{"compound": "single Ru adatom on Ta(110) with 0.25 ML Sb substituted into the top layer", "method": "RPBE", "remark": "not checked against measurements; the adatom is metastable, as it's lower once it enters or rearranges the surface; probably depends on the cell's size; the added element's arrangement is assumed", "barrier for exchange with a surface atom [eV]": 0.583}